First-principles data

Task: estimate the DFT-PBEsol result for orthorhombic silver tetrathioarsenate (Ag3AsS4) in Pmn21.
Answer: formation energy -0.09 eV per atom

Q: What does PBE0@PBE give for tetragonal zirconium(IV) oxide (ZrO2) in P42/nmc?
A: The calculated smallest direct gap is 6.915 eV.
As measured, ZrO2 (tetragonal, P42/nmc) has a smallest direct gap of 5.87 eV (film, nanostructure, 5 nm layers in Al2O3 nanolaminate, Al2O3 absorption subtracted, optical transmission and reflection).